[r2SCAN meta-GGA] RbPt3B2 in P6/mmm: bulk modulus B = 169 GPa
[r2SCAN meta-GGA] barium titanium niobium oxide Ba2Ti2Nb3O9 in P4/mmm: formation energy = -2.92 eV per atom
[r²SCAN+rVV10] K4I3Br in Pm-3m: magnetic moment = 0.00 μB/atom
[an independent-particle absorption spectrum (r²SCAN, shifted to HSE06's gap)] copper niobium oxide CuNbO3 in C2/m, gap: HSE06, wavelength: 589, thickness: 500: computed blueshift of the optical absorption onset from the electronic band gap = 0.04 eV, index of refraction at 589 nm = 2.60, refractive-index anisotropy at 589 nm = 0.297
[r2SCAN meta-GGA] barium gold oxide BaAu2O4 in I41/a: formation energy = -1.21 eV per atom
[r2SCAN meta-GGA] orthorhombic SrCuO2: formation energy = -1.87 eV per atom
[r2SCAN meta-GGA] cesium nickel antimonide CsNiSb in Pnma: V/N = 35.3 Å^3/atom
[r²SCAN+rVV10] CuMn2O5(OH) in Pmn21: modulus of elasticity in shear = 127 GPa, Young's modulus = 316 GPa